Computed values

According to r2SCAN on HSE06 geometries, N on O's site next to interstitial Cu in α-Al2O3 (R-3c) (charge -1, spin 1/2, about C1 symmetry, nucleus: O with 3 Al at 1.82 to 1.88 Å and 1 Cu at 2.01 Å, 2.53 Å from the atom with the most spin) (remark: this charge is never the stable one) has a quadrupole coupling eQVzz/h of ¹⁷O of 1.97 MHz and a net spin on the atom (in its Voronoi cell) of 0.123 electrons. According to DD-PBE0 on HSE06 geometries, the Al_Hf-Ta_Hf associate in hafnia (Pca21) (charge -1, spin 1/2, about C1 symmetry, nucleus: O with 1 Ta at 2.11 Å and 3 Hf at 2.12 to 2.26 Å, 2.11 Å from the atom with the most spin) (remark: the electron may be partly the host's own; the sign means little, as η is near 1) has a quadrupole coupling eQVzz/h of ¹⁷O of -0.96 MHz.